Within r2SCAN+rVV10, tetragonal Cs₂AuI₅ (#107) is found to have an energy separation to the next conduction band at the CBM of 2.91 eV, a minimum energy spacing between the highest and second-highest valence bands near the band edge of 0.00 eV, a lowest hole effective mass in any crystal direction of 0.32 m_e, a m_h* along the heaviest direction of 1.74 m_e, an abs(E_v↑ − E_v↓) of 0.00 eV and an energy separation to the next band at the valence band maximum of 0.46 eV. orthorhombic ZnBeS₂ (#29) was studied in r2SCAN, where its energy separation to the next conduction band at the CBM equals 0.13 eV, its minimum energy spacing between the highest and second-highest valence bands near the band edge equals 0.00 eV, its lowest hole effective mass in any crystal direction equals 0.84 m_e, its m_h* along the heaviest direction equals 1.47 m_e, its abs(E_v↑ − E_v↓) equals 0.00 eV and its energy separation to the next band at the valence band maximum equals 0.02 eV. Within r2SCAN+rVV10, rhombohedral LiZnSnSbO₆ (#146) is found to have an energy separation to the next conduction band at the CBM of 4.39 eV, a minimum energy spacing between the highest and second-highest valence bands near the band edge of 0.00 eV, a lowest hole effective mass in any crystal direction of 3.12 m_e, a m_h* along the heaviest direction of 4.08 m_e, an abs(E_v↑ − E_v↓) of 0.00 eV and an energy separation to the next band at the valence band maximum of 0.15 eV. Within r2SCAN+rVV10, rhombohedral AlAsO₄ (#148) is found to have an energy separation to the next conduction band at the CBM of 1.93 eV, a minimum energy spacing between the highest and second-highest valence bands near the band edge of 0.46 eV, a lowest hole effective mass in any crystal direction of 3.37 m_e, a m_h* along the heaviest direction of 18.15 m_e, an abs(E_v↑ − E_v↓) of 0.00 eV and an energy separation to the next band at the valence band maximum of 0.89 eV.